{"compound": "TaTi", "space_group": "P-6m2, No. 187", "method": "EAM (force field)", "mean atomic volume [Å3/atom]": 17.7}
{"compound": "GeMg2O6Si", "space_group": "R3, No. 146", "method": "DFT-PBE", "remark": "doubtful: it includes the strain energy of another functional's geometry", "heat of formation [eV per atom]": -2.37}
{"compound": "AlCu2InO4", "space_group": "P-3m1, No. 164", "system": "uniaxial strain ε = +2.4% along [1-100]", "method": "MACE-MPA-0+D3(BJ) (machine-learned potential)", "mean atomic volume [Å3/atom]": 12.1}
{"compound": "N4NbTi2V", "space_group": "Pmmm, No. 47", "system": "biaxial ε∥ = -1%, (001) plane", "method": "DFT-PBEsol", "D(E) averaged from about 0.2 eV below to about 0.2 eV above EF [states/eV per atom]": 0.544, "elastic strain energy [meV per atom]": 3.674, "mean biaxial stress (tension positive) [GPa]": -6.194}